Calculated properties

According to r²SCAN, V15TlS2 (space group I4/mmm) (remark: the magnetic order is undecided) has a magnetic moment of 0.02 μB/atom. According to HSE06, rhombohedral Be₁₁CaSe₁₂ (space group R3̄c, rhombohedral) has a magnetic moment of 0.00 μB/atom.